r2SCAN meta-GGA gives the (001) TiO2 surface (space group Cmcm) a surface formation energy of 0.56 J/m2. Experimentally, TiO2 (rutile, P42/mnm) has a mean surface energy of 2.2 J/m² (anhydrous surface). r2SCAN meta-GGA gives Ti4Mo2N7 (space group P-3m1) a mass per unit volume of 6.01 g/cm^3, a cohesion energy of 6.11 eV/atom and a D(EF) of 0.372 per eV per atom. r2SCAN meta-GGA predicts that NdAsO3 (space group Pnma) has a V/N of 15.3 Å3/atom. r2SCAN+rVV10 predicts that ZnInO(PO4) (space group C2/c) has a mass per unit volume of 5.08 g/cm^3, a signed distance to the hull of all other phases (positive above) of 33 meV atom⁻¹ and a cohesion energy of 4.88 eV/atom. band alignment in G0W0 (on r2SCAN's bands) predicts that the (010) CsLi4AlAs2S surface (space group Ibam) has an E_vac − E_VBM at the G0W0 level of 2.02 eV and an electron affinity χ of the lowest-energy surface from G_0W_0 of -0.80 eV. HSE06 hybrid DFT gives Cs23AlTh12Se36 (space group Cm) a net spin moment of 0.00 μB/atom. r2SCAN meta-GGA gives the (110) surface of Ni2GaAl (space group Fm-3m) (no spin) a work function Φ of 4.84 eV. r2SCAN meta-GGA gives Os3Ga2As5 (space group I4/mmm) a net spin moment of 0.00 μB/atom. HSE06 hybrid DFT gives InAl3N4 (space group Pmn21) a calculated bandgap of 3.98 eV. r2SCAN+rVV10 gives NdCoSi (space group P213) an elongation of the Wulff shape of 1, a flatness of the Wulff construction of 1, a weighted surface energy γ̄ (Wulff shape) of 1.76 J/m2, a formation energy at a particle size of 5 nm of -0.314 eV/atom and an ECS sphericity of 0.97. r2SCAN+U gives the (111) pyrochlore Cd2Ta2O7 surface a surface formation energy of 1.43 J/m2. GGA-PBEsol predicts that Ba3AgN (space group Pm-3m) has an E_form of -0.28 eV/atom.